DFT results

| Crystal | Symmetry | Case | Theory | VBM depth below vacuum [eV] | expt. |
|---|---|---|---|---|---|
| monoclinic iron(II) nitrate | C2/c | (110)-oriented surface | r2SCAN+U+rVV10 | 6.71 | - |
| rhombohedral HfNb3O6 | R-3 | (10-11)-oriented surface | r²SCAN | 4.40 | - |
| MnPdTeO6 | P-31c | (0001) surface | r²SCAN | 6.07 | - |
| monoclinic Bi2O4Sr | C2/m | (100)-oriented surface | r2SCAN+U | 4.87 | - |
| hexagonal BaLiSb | P63/mmc | (10-12)-oriented surface | r2SCAN+rVV10 | 3.48 | - |
| monoclinic H3ILi2O6 | P21/m | (010)-oriented surface | r2SCAN+rVV10 | 7.07 | - |
| ZnGaGeN3 | Cc | (010) surface | r2SCAN+rVV10 | 5.91 | - |
| hexagonal strontium chlorophosphate | P63/m | (10-12)-oriented surface | r²SCAN | 5.06 | - |
| monoclinic sodium dihydrogen phosphate | P21/c | (001)-oriented surface | r²SCAN | 7.01 | - |
| LiBaAl3N4 | P-1 | (100) surface | r2SCAN+rVV10 | 2.33 | - |
| rhombohedral LaSiTe3 | R-3 | (0001)-oriented surface | r²SCAN | 6.20 | - |
| orthorhombic MgNaO4Sb | Pbcn | (110)-oriented surface | r²SCAN | 5.65 | - |
| rhombohedral Ga6Li3N7 | R-3m | (0001)-oriented surface | r²SCAN | 3.87 | - |
| orthorhombic C2N4Ti | Pbcn | (010)-oriented surface | r2SCAN+rVV10 | 6.89 | - |
| hexagonal diamond silicon | - | (21-30)-oriented surface | r²SCAN | 5.14 | Si (Fd-3m): ionisation energy 5.33 eV |
| rhombohedral Cd2Cl6Ru | R-3 | (0001)-oriented surface | r2SCAN+rVV10 | 5.75 | - |